[DFT (PBEsol)] NbSi2CGe2 in P3m1: mean atomic volume = 15 Å³/atom